CsTmO2 [R-3m]
functional: HISS
mean density of states in a window of roughly ±0.4 eV centred on E_F: 0.647 states/eV per atom
spin polarisation near the Fermi level: -100 %
max. atomic spin moment m_s: 1.937 μ_B